First-principles data

transition-state theory on rev-vdW-DF2//r2SCAN+rVV10 run on amorphous Si₃N₄ with surface densities of 4.3 NH₂ and 4.3 NH per nm², reaction N-H* + MoCl5 → N-MoCl4* + HCl at a full inhibitor layer of acetic acid (bound by AcOH + NH2* → C2H3O2* + NH3; 4.3 per nm²), less one molecule per cell,, 1.16 nm² supercell, gas pressure 10 Pa (remark: not checked against measurements; its edge-sharing tetrahedra may be unusually reactive; one patch of a glass that a learned potential made; the by-product is still bonded; the slab has a lower form; with estimated vibrations) finished: −kB d ln k_des/d(1/T) of the gaseous product at 400 °C = 0.44 eV, log10 of the desorption rate constant of the gaseous product in s⁻¹ at 400 °C = 12.7